Within LAK on r²SCAN geometries, a Ga atom (bonded to 4 O; 2.44 Å from the defect) at an O vacancy holding one H (charge -1; as H on metal; the missing O was bonded to 3 In and 1 Ga; nearest metals Ga at 1.6 Å, In at 1.7 Å, In at 2.3 Å, In at 2.5 Å and Ga at 3.7 Å) in amorphous 3:2:1 indium-gallium-zinc oxide (remark: such values missed their lab check; a learned potential made the glass; it may ionize in a larger cell; metals trap two of the electrons, and in HSE06 such forms are almost never as stable as charge +1) is found to have a ⁷¹Ga C_Q of -19.0 MHz.

A Ga atom (bonded to 4 O; 3.84 Å from the defect) at an O vacancy holding two H (charge +2; as one H on metal and a hydroxyl; the missing O was bonded to 3 In and 1 Zn; nearest metals In at 1.8 Å, Zn at 2.0 Å, In at 2.4 Å, In at 2.6 Å and Ga at 3.5 Å) in InGaZnO4 in the amorphous state was studied in r2SCAN (remark: such values missed their lab check; a learned potential made the glass; includes a lasting rearrangement of the glass; the sign means little, as η is near 1), where its ⁷¹Ga C_Q equals 22.5 MHz and its ηQ equals 0.99.

Within HSE06 on r²SCAN geometries, a Ga atom (neighbours O at 1.82, 1.83, 1.91 and 1.99 Å; nearest metal Zn at 2.89 Å; 2.32 Å from the defect) at an O vacancy (charge +2; the missing O was bonded to 2 In, 1 Ga and 1 Zn; nearest metals In at 2.0 Å, Zn at 2.3 Å, Ga at 2.3 Å, In at 2.7 Å and In at 3.4 Å) in amorphous 4:2:3 indium-gallium-zinc oxide (remark: such values missed their lab check; a learned potential made the glass; the structure isn't a minimum in HSE06) is found to have a ⁷¹Ga C_Q of -28.2 MHz and a ηQ of 0.57.

Within r2SCAN, a Ga atom (bonded to 4 O; 3.93 Å from the defect) at interstitial H (charge -1; as a hydroxyl; nearest metals Ga at 2.4 Å, Ga at 2.5 Å, Ga at 2.5 Å, Ga at 2.6 Å and Ga at 2.7 Å) in amorphous Ga2O3 (remark: such values missed their lab check; a learned potential made the glass; metals trap two of the electrons, and in HSE06 such forms are almost never as stable as charge +1; includes a lasting rearrangement of the glass) is found to have a ⁷¹Ga C_Q of 17.4 MHz and a ηQ of 0.38.

A Ga atom (with a share of the trapped electrons; neighbours O at 1.86, 1.88 and 1.98 Å; nearest metal Ga at 2.38 Å; 1.7 Å from the defect) at an O vacancy holding one H (charge -1; as H on metal; the missing O was bonded to 2 Ga and 2 Zn; nearest metals Ga at 1.4 Å, Ga at 1.7 Å, Ga at 2.1 Å, Ga at 3.0 Å and Ga at 3.6 Å) in amorphous Ga-Zn oxide (Ga:Zn = 5:1) was studied in r2SCAN (remark: such values missed their lab check; a learned potential made the glass; metals trap two of the electrons, and in HSE06 such forms are almost never as stable as charge +1), where its ⁷¹Ga C_Q equals -28.2 MHz and its ηQ equals 0.74.

A Ga atom (bonded to 4 O at 1.80 to 1.89 Å) in a-InGaO (In:Ga = 1:5) (defect-free, melt-quenched sample 2) was studied in HSE06 on r²SCAN geometries (remark: such values missed their lab check; a learned potential made the glass), where its ⁷¹Ga C_Q equals -18.6 MHz.

A Ga atom (bonded to 5 O at 1.84 to 2.08 Å) in amorphous 2:2:1 indium-gallium-zinc oxide (defect-free, melt-quenched sample 4) was studied in HSE06 on r²SCAN geometries (remark: such values missed their lab check; a learned potential made the glass), where its ⁷¹Ga C_Q equals -13.4 MHz.

A Ga atom (bonded to 4 O; 3.14 Å from the defect) at interstitial H (charge +1; as a hydroxyl; nearest metals Ga at 2.4 Å, Zn at 2.4 Å, Ga at 2.6 Å, In at 2.9 Å and Ga at 3.1 Å) in amorphous 1:3:6 indium-gallium-zinc oxide was studied in LAK on r²SCAN geometries (remark: such values missed their lab check; a learned potential made the glass; the sign means little, as η is near 1), where its ⁷¹Ga C_Q equals 25.9 MHz.

Within LAK on r²SCAN geometries, a Ga atom (bonded to 6 O at 1.86 to 2.24 Å) in a-InGaO (In:Ga = 1:2) (defect-free, melt-quenched sample 1) (remark: such values missed their lab check; a learned potential made the glass) is found to have a ⁷¹Ga C_Q of -27.0 MHz.

A Ga atom (bonded to 4 O at 1.81 to 1.87 Å) in amorphous 3:1:1 indium-gallium-zinc oxide (defect-free, melt-quenched sample 2) was studied in HSE06 on r²SCAN geometries (remark: such values missed their lab check; a learned potential made the glass), where its ⁷¹Ga C_Q equals -21.4 MHz.

Within LAK on r²SCAN geometries, a Ga atom (bonded to 5 O at 1.86 to 2.08 Å) in amorphous 2:1:1 indium-gallium-zinc oxide (defect-free, melt-quenched sample 1) (remark: such values missed their lab check; a learned potential made the glass) is found to have a ⁷¹Ga C_Q of 13.3 MHz.